DFT results

slab model of the monoclinic Hf0.5Zr0.5O2 (-111) surface (P21/c, free-standing, 5 cation layers), alternating Hf/Zr layers, coverage of 1 HF per 44 Å² surface cell on each side by r2SCAN+rVV10 (remark: not checked against measurements; sensitive to the arrangement of H) -> (d_1,2 − d_bulk)/d_bulk for cation planes numbered from the face with higher E_vac -0.8 %, (d_2,3 − d_bulk)/d_bulk for cation planes numbered from the face with higher E_vac -0.1 %, (d_3,4 − d_bulk)/d_bulk for cation planes numbered from the face with higher E_vac -0.1 %, (d_4,5 − d_bulk)/d_bulk for cation planes numbered from the face with higher E_vac -0.5 %
aqueous reaction H2O + H14Si9 (SMILES [SiH2]1[SiH]2[SiH2][SiH]3[SiH2][SiH]1[SiH2][SiH]3[SiH2]2) → H16OSi9 (SMILES O[SiH]1[SiH2][SiH]2[SiH2][SiH2][SiH2][SiH]([SiH2]1)[SiH2]2), 1 M undissociated species in pure water, implicit solvent only by DLPNO-CCSD(T)/CBS//B3LYP-D4 plus ωB97M-V/SMD solvation (remark: checked against only a few measurements) -> G(products) − G(reactants) at 25 °C -32.7 kJ mol⁻¹
c-Si, Ga at a substitutional site complexed with a C interstitial, net magnetization 0 μB (q = +1), 1 μB (q = 0), metastable geometry for q = 0 by DFT-r2SCAN (remark: it has rearranged away from the named sites; one vibration describes it poorly; the carrier changes its orbital on the way; from an extrapolated curve; such barriers missed their lab check, and real ones can be far lower) -> classical e⁻ capture barrier (CCD curve crossing, q_initial = +1) 0.06 eV, Marcus barrier height for electron trapping at the defect with charge +1 0.03 eV
isolated neutral B–V diatomic system, head-on impact, CM-frame energies, lowest electronic state obtained by scalar-relativistic ωB97M-V (remark: not checked against measurements) -> distance of closest approach at 1000 eV 0.3083 angstrom, distance of closest approach at 3000 eV 0.1852 angstrom
clean RuAl(110) surface, Cl atom (bonded to Si) of intact adsorbed SiMeCl3, coverage 1.00 × 10¹⁴ cm⁻² by r2SCAN on r2SCAN+rVV10 geometries (remark: at best metastable, as a reacted form is lower) -> ground-state q_Bader(Cl) -0.74 e
TiN (titanium nitride) (space group #225), Pd diffusion via vacancies, substitutional on the N site, paired with V_N by optB86b-vdW on r2SCAN geometries (remark: not checked against measurements; activation energies built on it missed their lab check) -> barrier to long-range 3D migration 3.52 eV, maximum saddle-point energy of the dopant-moving jumps, with the lowest dopant–vacancy pair as zero 1.75 eV
Cl-loss channel forming CCl2Br⁻ in DEA to gaseous CCl3Br by r2SCAN-D4//ωB97X-D3(BJ) (remark: not checked against measurements) -> 0 K thermochemical limit for the reaction 0.68 eV
transfer of the CH3C(CH)CHC(CH2)CH3 ligand from adsorbed Ru(CH3C(CH)CHC(CH2)CH3) to the Ru(0001) surface, giving Ru* and CH3C(CH)CHC(CH2)CH3* by rev-vdW-DF2 (remark: this method missed its lab check) -> E_TS − E_IS, with the adsorbed reactant as initial state 0.49 eV
the reactant complex of the gas-phase ligand exchange SiCl(CH3)3 + BH3 → SiHCl(CH3)2 + BH2CH3, singlet by ωB97X-D3(BJ) -> relative entropy at 298 K and 1 bar (vs. separated reactants) -117.2 J/(mol K), Cl···B separation in the additional bonding contact between the reactants 2.23 angstrom, MBO(Cl–B) for the additional bond between reactants 1 and 2 0.42, sum of Hirshfeld charges on the atoms of the first reactant 0.27 e
Y3Ni7B2 (space group P63/mmc), r2SCAN structure by r2SCAN+SOC + Boltzmann transport with a constant mean free path (remark: the same calculation in r2SCAN missed its lab check) -> weak-field ordinary Hall coefficient at 295 K with the magnetic field along the a axis -5.45 ×10⁻¹⁰ m³/C, initial slope dρ_H/dB of the ordinary Hall resistivity at 295 K for B ∥ c (negative if electron-like) -4.63 ×10⁻¹⁰ m³/C, ordinary Hall effect (OHE) coefficient averaged over orientations at 295 K (weak field, negative for electrons) -5.18 ×10⁻¹⁰ m³/C
aqueous half-reaction [MoO2F2(OH)(H2O)]⁻ + H⁺ + e⁻ ⇌ [MoOF2(OH)2]⁻ + H2O by ωB97M-V/SMD//B3LYP-D4 with 12 explicit outer waters (remark: the method's mean absolute error on like measurements is 0.19 V) -> standard electrode potential relative to the standard hydrogen electrode (SHE) 0.37 V
CH3NCH2 on Si-terminated NiSi2(111) by optB88-vdW//rev-vdW-DF2 (remark: the same calculation in rev-vdW-DF2 missed its lab check on binding energies) -> adsorption free energy in the harmonic approximation at 200 °C and 10 Pa -0.08 eV, adsorption free energy in the harmonic approximation at 300 °C and 10 Pa 0.19 eV, adsorption free energy in the harmonic approximation at 400 °C and 10 Pa 0.45 eV
Al3Zr (space group I4/mmm), 0.2 at.% excess Al, D023 structure by PBEsol + transition-state theory with r2SCAN vibrations (remark: the same calculation in r2SCAN missed its lab check on diffusion in compounds; a lower path may exist) -> activation energy for net-transport (non-tracer) diffusion of Zr in the basal plane at 300 °C 3.56 eV, common logarithm of the basal-plane net-transport diffusivity (not the tracer value) of zirconium in cm²/s at 100 °C -50.2, common logarithm of the basal-plane net-transport diffusivity (not the tracer value) of zirconium in cm²/s at 300 °C -33.7, common logarithm of the basal-plane net-transport diffusivity (not the tracer value) of zirconium in cm²/s at 400 °C -29.0
Σ21 (111) twist grain boundary in fcc Au by RPBE (remark: not checked against measurements) -> work of separation 0.93 J/m2
gaseous B(NMe2)2, name: bis(dimethylamido)boron by ωB97X-D3(BJ) -> zero-point vibrational energy (ZPVE) 4.621 eV
germanium (100)-(2×1) surface with one OH group and one hydrogen atom per dimer and the groups lined up on one side of the row, band of the rock of CH3 bonded to N (the 3rd highest in wavenumber of 3 such; 6 modes per cell) at the reacting site after the step O-H* + Hf(NMe2)4 → O-Hf(NMe2)3* + HNMe2, 1.3 nm² supercell by r2SCAN+rVV10 (remark: the product may have lower forms) -> ω_harm (intensity-weighted mean) 1081 cm⁻¹, harmonic wavenumber ν̃ of the deuterated analogue (D instead of H) 836 cm⁻¹
an adlayer of SiCl on Si-terminated CoSi2(111), 1.12 nm² cell by r2SCAN+rVV10//rev-vdW-DF2 (remark: not checked against measurements) -> adlayer formation energy per adsorbate at 0.9 nm⁻², from SiH4(g), HCl(g) and H2(g) -1.78 eV, adlayer formation energy per adsorbate at 5.4 nm⁻², from SiH4(g), HCl(g) and H2(g) -1.82 eV, adlayer formation energy per adsorbate at 8.1 nm⁻², from SiH4(g), HCl(g) and H2(g) -1.79 eV, adlayer formation energy per adsorbate at 9.9 nm⁻², from SiH4(g), HCl(g) and H2(g) -1.24 eV
doubly H-occupied O vacancy in amorphous In2O3 by DFT-HSE06 (remark: a learned potential made the glass; not checked against measurements; the RPA puts such levels lower in energy) -> standard deviation among sites of the thermodynamic charge transition level (+2/0) 0.24 eV, standard deviation among sites of the charge-state transition level (+2/0), after any energetically downhill hop in either charge state 0.20 eV
CH3N(CH)NH2 adsorbed on the Rh (111) facet by rev-vdW-DF2 -> Bader net charge Q_ads -0.08 e, ΔΦ_ads at an area of 1.01 nm² per adsorbate -1.46 eV, highest harmonic vibrational frequency of the adsorbate 3368 cm⁻¹
O diffusion along the coincidence interface of Rh(111) with O-terminated α-quartz SiO2(0001), 13:4 heterointerface supercell, azimuthal angle 13.9°, misfit strain of -1.5% and -1.5% accommodated in SiO2 by DFT-PBEsol (remark: the same calculation in r2SCAN missed its lab check; an idealized interface) -> oxygen interstitial migration energy in the [-101] direction 1.93 eV, oxygen interstitial migration energy in the [1-21] direction 1.93 eV
beta-Ga2O3 (010) (clean surface), Cl atom (bonded to 2 Ga of the surface) of the adsorbed product of the step HfCl4 → HfCl3* + Cl*, coverage 0.73 × 10¹⁴ cm⁻² by HSE06 ΔSCF on r2SCAN+rVV10 geometries (remark: its lab check passed, but had no case like this; the surface is metastable, as it has a lower form; the product may have lower forms) -> binding energy E_b of the chlorine 2p3/2 level with respect to the vacuum level of the surface without adsorbates (calibrated to one measured line) 205.41 eV
slab model of the monoclinic ZrO2 (111) surface (P21/c, free-standing, 5 cation layers), each surface carrying 1 added NH3 per 49 Å² by r2SCAN+rVV10 (remark: not checked against measurements) -> cation interlayer distance d_1,2, counted from the surface and averaged over the two sides of the slab 2.837 angstrom, cation interlayer distance d_2,3, counted from the surface and averaged over the two sides of the slab 2.846 angstrom
In-Ga-Zn oxide (amorphous, 2:3:1 metal atomic ratio), O atom (bonded to 1 In and 3 Ga; to 3 Ga without the defect; 2.46 Å from the defect) at interstitial H (charge -1; as H on metal; nearest metals Ga at 1.8 Å, In at 2.0 Å, Ga at 2.8 Å, Ga at 3.0 Å and Ga at 3.2 Å) by HSE06 on r2SCAN geometries (remark: such values missed their lab check; a learned potential made the glass; usually not the lowest form at this charge) -> electric quadrupole coupling constant C_Q of the O-17 nucleus 3.55 MHz
initially clean anatase TiO2(101) after substitution of 7.8 O atoms per nm², each by 2 Cl, surface unit cell of 1.16 nm² by r2SCAN+rVV10 (remark: a rebuilt layer, which a real surface needn't reach; from a provisional projection) -> mean ICOHP per Cl–Ti bond, added Cl with 1 Ti neighbours -5.07 eV, ICOBI_avg (Cl–Ti) for added Cl with 1 Cl–Ti bonds 1.14
orthorhombic (Pca2_1) Hf0.5Zr0.5O2(111) ferroelectric capacitor with Ru(0001) electrodes at zero bias, 6 cation planes thick, ordered alloy, hcp Ru strained to fit the film, abrupt single-domain model, polarization counted from cubic fluorite, with W in place of all the outermost cations and 1 O added for each outermost cation at its top interface, polarized toward the top interface, planes counted from the interface that the polarization points away from by r2SCAN+rVV10 (remark: not checked against measurements; the film became distorted at an interface) -> out-of-plane polar offset Δz(cation–anion) at cation plane 1 0.13 angstrom, out-of-plane polar offset Δz(cation–anion) at cation plane 2 0.16 angstrom, out-of-plane polar offset Δz(cation–anion) at cation plane 3 0.15 angstrom, out-of-plane polar offset Δz(cation–anion) at cation plane 4 0.15 angstrom, out-of-plane polar offset Δz(cation–anion) at cation plane 5 0.13 angstrom, out-of-plane polar offset Δz(cation–anion) at cation plane 6 0.26 angstrom
bare NiSi(010), in the setting Pnma, whose b is the shortest axis versus amorphous SiO2 with 4.1 OH per nm², initial uptake of HfCl4 with no inhibitor, under 10 Pa of precursor by transition-state theory on r2SCAN+rVV10 (no better than guessing on published processes) (remark: this method missed its lab check on sticking probabilities; first steps on ideal surfaces, not a film's selectivity; one patch of a glass that a learned potential made; the slab has a lower form; this approach missed its lab check on selectivity; uptake on NiSi(010) may be too high) -> base-10 logarithm of the NiSi(010)-to-SiO2 uptake rate ratio at 150 °C 0.0, base-10 logarithm of the NiSi(010)-to-SiO2 uptake rate ratio at 250 °C 0.0
amorphous WO3 slab with a surface OH density of 4.1 per nm², modeling the native oxide on tungsten, reaction O-H* + Hf(OtBu)4 → O-Hf(OtBu)3* + tBuOH (Hf(OtBu)4 = tetrakis(tert-butoxo)hafnium), 1.46 nm² periodic slab, gas held at 10 Pa by transition-state theory on rev-vdW-DF2//r2SCAN+rVV10 (remark: this method missed its lab check on sticking probabilities; an upper limit; no saddle was found; one patch of a glass that a learned potential made) -> log10 of the site-normalized net reaction rate in s⁻¹ at 150 °C, with competing channels neglected 4.1, log10 of the site-normalized net reaction rate in s⁻¹ at 250 °C, with competing channels neglected 4.0, log10 of the site-normalized net reaction rate in s⁻¹ at 350 °C, with competing channels neglected 4.0, log10 of the site-normalized net reaction rate in s⁻¹ at 450 °C, with competing channels neglected 3.9
low-density a-InGaZnO4 model with ρ = 5.24 g·cm⁻³, Zn atom (neighbours O at 1.88, 1.92, 2.07 and 2.18 Å; H at 1.74 Å; nearest metal Zn at 2.72 Å; 1.74 Å from the defect) at an O vacancy holding two H (charge +1; as two H on metals; the missing O was bonded to 2 In and 2 Zn; nearest metals In at 2.0 Å, In at 2.2 Å, Zn at 2.2 Å, Zn at 2.3 Å and Ga at 3.4 Å) by LAK on r2SCAN geometries (remark: a learned potential made the glass; the isotropic part lacks core polarization; this form is never the stable one in HSE06) -> ⁶⁷Zn isotropic hyperfine parameter A_iso -52.2 MHz, principal ⁶⁷Zn hyperfine coupling constant of smallest magnitude -38.2 MHz, principal ⁶⁷Zn hyperfine coupling constant of intermediate magnitude -46.2 MHz, largest-magnitude principal value of the ⁶⁷Zn hyperfine tensor -72.2 MHz
a Si dangling bond (backed by three Si) near the interface of SiO2 on Si0.75Ge0.25(001) strained to Si, 0.8 Å into the Si0.75Ge0.25 from interface 2, total charge 0, reaction: Si-H → H in one of that atom's back bonds by RPBE (remark: one path at one site in one model; the same calculation in HSE06 missed its lab check) -> ΔE‡ (forward) 1.63 eV, activation energy of the reverse reaction 0.23 eV, reaction energy, ΔE 1.40 eV
gaseous ScCl3(CO), name: carbonyltrichloroscandium by binary-encounter-Bethe (BEB) theory on Hartree-Fock orbitals with an ωB97M-V threshold (remark: not checked against measurements; Hartree-Fock's electronic state may differ from DFT's) -> total electron-impact ionization cross section Q_ion(100 eV) 14.1 Å², total electron-impact ionization cross section Q_ion(200 eV) 11.2 Å², total electron-impact ionization cross section Q_ion(500 eV) 6.61 Å², total electron-impact ionization cross section Q_ion(1000 eV) 4.02 Å²
gas-phase ion-pair formation e⁻ + SiMe2(nPr) → SiMe(nPr)⁺ + CH3⁻ + e⁻ by CCSD(T)//ωB97X-D3(BJ) (remark: not checked against measurements) -> 0 K thermochemical limit for the reaction 10.16 eV
rhombohedral LaAlO3 (space group #167), F-on-O substitution complexed with a H interstitial, most stable geometry for each charge state by DFT-HSE06 (remark: rough, as the host's stress is far from linear; the pair may not be bound; it may have changed its form; not checked against measurements) -> (+2/0) charge transition level above the VBM at -1% strain under uniaxial stress along [100], most favorable defect orientation 3.783 eV, (+2/0) charge transition level above the VBM at +1% strain under uniaxial stress along [100], most favorable defect orientation 3.748 eV